[r2SCAN+rVV10] Zn-doped wurtzite GaN with 6.25% cation substitution and compensating N vacancies on 2.08% of N sites, fully relaxed, single Ga45Zn3N47 SQS: density = 6.043 g/cm³, effective polar phonon wavenumber perpendicular to c = 546 cm^-1, effective polar phonon frequency parallel to c = 533 cm^-1
[RPBE//rev-vdW-DF2] decomposition of surface-bound CH3CHNHCH3 to surface-bound CH3CNHCH3 and hydrogen adatom on Ir(111) (remark: not checked against measurements): energy change of the surface reaction, each species adsorbed on its own = -0.11 eV
[rev-vdW-DF2] TaBr4 adsorbed on N-terminated ε-TaN(10-11) (remark: some starts fell apart, so it may be short-lived): d_min(Ta–N), adsorbate Ta to surface N = 2.08 Å, shortest bond from adsorbate Ta to surface Ta = 2.65 Å, d_min(Br–Ta), adsorbate Br to surface Ta = 2.61 Å, longest Ta-Br bond length in the adsorbate = 2.90 Å
[PBEsol with a finer k-mesh on r2SCAN+rVV10 geometries] short-circuited W(110)/Hf0.5Zr0.5O2(001)/W(110) capacitor with a polar Pca2_1 film, 8 cation planes thick, ordered alloy, bcc W strained to fit the film, single domain, polarization counted from cubic fluorite, with Si in place of all the outermost cations at its top interface, at the top electrode (remark: the same calculation in r2SCAN+rVV10 missed its lab check; an interface reacted; includes any change in the interface's bonding): change in electron Schottky barrier height on polarization reversal (P away from minus toward the electrode) = 0.43 eV
[r2SCAN+rVV10] bilayer of WSSe (Se-W-S from the bottom) on WSSe (S-W-Se from the bottom) midway between AbA BcB and AbA CaC stacking, stacking order: bottom → top, anions: uppercase (remark: not checked against measurements): energy relative to AbA BcB stacking = 12.68 meV per unit cell, interlayer distance between facing atomic planes = 3.429 Å
[ωB97M-V/SMD//B3LYP-D4] second transition state in the aqueous cleavage of the Hf-O bond of Hf(OH)3-OZr(OH)3 (a cluster model of doped or mixed HfO2) by HF with H3O⁺, 3 further explicit waters, etchant at 1 mol/L, its parts already together, a path on which the metal first binds the new group; at this point: 2 H transfers: Wiberg bond index (WBI) for the Hf-O bond to the departing group = 0.61, intrinsic atomic orbital partial charge on the central hafnium atom = 1.79 e, intrinsic atomic orbital (IAO) charge of the departing oxygen = -0.84 e
[rev-vdW-DF2] pristine Co(0001), band of the in-plane vibration of H bonded to three Co (the higher in wavenumber of 2 such; one mode per cell) at the reacting site after the step EtSH → SEt* + H* (EtSH dissociates at a bond to H), A_cell = 0.8 nm² (remark: not checked against measurements; the product may have lower forms): infrared band strength per cell for out-of-plane polarisation = 0.1 km/mol
[ωB97M-V//r2SCAN+rVV10] dehydrated surface of amorphous SiO2 bearing strained, exposed Si centers and 1.4 free OH groups per square nanometer, reaction Si2H6 → SiH2(SiH3)* + H* (opening one of the surface's Si-O bonds), slab cell with a surface area of 1.45 nm² (remark: not checked against measurements; one patch of a glass that a learned potential made; the slab has a lower form): reaction energy with the products still adsorbed, referenced to the separated reactants = -1.75 eV
[detailed balance with unit sticking on rev-vdW-DF2] SiHCl3 adspecies on the Si termination of Mo5Si3(110) (remark: this method missed its lab check on binding energies): base-10 logarithm of the desorption rate constant in s⁻¹ at 200 °C = 12.2, base-10 logarithm of the desorption rate constant in s⁻¹ at 300 °C = 12.8, base-10 logarithm of the desorption rate constant in s⁻¹ at 400 °C = 13.1
[r2SCAN+rVV10] P21/c Hf0.5Zr0.5O2 co-doped with 6.25% Al and 6.25% Y on the cation sublattice, charge-compensated by vacancies on 3.12% of O sites, fully relaxed, single Hf14Zr14Al2Y2O62 SQS: mean Bader charge on Al atoms = 2.59 e, mean Bader charge on Hf atoms = 2.71 e, mean Bader charge on Zr atoms = 2.67 e, mean Bader charge on Y atoms = 2.24 e, mean Bader charge on O atoms = -1.37 e
[ωB97M-V/SMD//B3LYP-D4 with no outer waters] [WO2(HPO4)(H2PO4)(OH)(H2O)]2- in aqueous media, distorted octahedral, singlet, ligand bound by 2 phosphoryl O, protonated at phosphoryl O ×3; ligand, in any protonation state: phosphate: lowest Wiberg bond order from W to the ligand's phosphoryl O = 0.35, highest Wiberg bond order from W to the ligand's phosphoryl O = 0.59, minimum Wiberg index of the W=O bonds = 1.59, max WBI(W–O_oxo) = 1.65, WBI of the W–O(hydroxide) bond = 0.77, Wiberg index of the tungsten–water bond = 0.22
[RPBE on rescaled rev-vdW-DF2 geometries] antisite scandium on the aluminum sublattice of Al3Sc at 4.9 Å depth from the Al/Sc-terminated (111) surface (remark: the same calculation in rev-vdW-DF2 missed its lab check on pure metals): substitution energy of Sc for Al relative to bulk Sc and bulk Al = 0.75 eV
[r2SCAN-D4//ωB97X-D3(BJ)] gas-phase dissociation Si(NH2)(OMe)3 → Si(OMe)3 + NH2 (remark: not checked against measurements): bond dissociation energy at 0 K = 4.61 eV
[transition-state theory on r2SCAN+rVV10] pristine Mo(110), reaction MoCl5 → MoCl4* + Cl* at a full inhibitor layer of methanesulfonic acid (bound by MeSO3H → CH3SO3* + ½ H2; 5.9 per nm²), lateral cell area 1.54 nm², under 10 Pa of gas (remark: not checked against measurements; each molecule is taken to wait as the bound ion; the adsorbed precursor is ionized, so this holds only at about one per cell; the inhibitors move aside, over an unknown barrier; the product can fall back, so it assumes a further step that takes 1 s; with estimated vibrations): log10 of the net rate per site in s⁻¹ at 250 °C, ignoring competing reactions = -15.8, log10 of the net rate per site in s⁻¹ at 400 °C, ignoring competing reactions = -14.8, log10 of the net rate per site in s⁻¹ at 550 °C, ignoring competing reactions = -14.7
[HSE06 hybrid DFT] polar orthorhombic (Pca21) Hf0.25Zr0.75O2 with Sr on 3.12% of the cation sites and compensating vacancies on 1.56% of the O sites, stress-free, one quasi-random Zr24Hf7SrO63 cell, single domain, axis 1 the long one and 3 along the polarization as counted from fluorite (remark: not checked against measurements): 33 component of the piezoelectric strain tensor d = -1.5 pm/V, 31 component of the piezoelectric strain tensor d = -3.8 pm/V, 32 component of the piezoelectric strain tensor d = -2.8 pm/V, 15 component of the piezoelectric strain tensor d = -4.3 pm/V, 24 component of the piezoelectric strain tensor d = 6.2 pm/V, piezoelectric strain coefficient d33,f of a laterally clamped film, along c = -3.40 pm/V
[r2SCAN+rVV10] Fe (Im-3m): energy of cohesion = 4.88 eV per atom; vs experimental value: cohesive energy 99.3 kcal/mol (298 K)